{"compound": "Li₂RaSiSe₄", "space_group": "I-42m", "method": "PBEsol", "elastic constant C13 [GPa]": 24.95, "elastic constant C33 [GPa]": 48.35, "elastic constant C44 [GPa]": 16.00, "Poisson's ratio (Hill average)": 0.294, "longitudinal speed of sound in a polycrystal [km/s]": 3.562, "transverse speed of sound in a polycrystal [km/s]": 1.923}
{"compound": "Mg₂AuAlTe₄", "space_group": "I-42m", "method": "PBEsol", "elastic constant C13 [GPa]": 38.55, "elastic constant C33 [GPa]": 57.92, "elastic constant C44 [GPa]": 17.83, "Poisson's ratio (Hill average)": 0.356, "longitudinal speed of sound in a polycrystal [km/s]": 3.521, "transverse speed of sound in a polycrystal [km/s]": 1.664}